With GGA-PBEsol, we obtain for LiNbO3 in R3c (LiNbO3-type structure, in biaxial tension in (0001), equal strains in the plane, free along its normal) an in-plane Cauchy stress (σ_1 + σ_2)/2 under 0.8% biaxial strain of 1.68 GPa, an in-plane Cauchy stress (σ_1 + σ_2)/2 under 2% biaxial strain of 3.99 GPa and an in-plane Cauchy stress (σ_1 + σ_2)/2 under 4% biaxial strain of 7.22 GPa.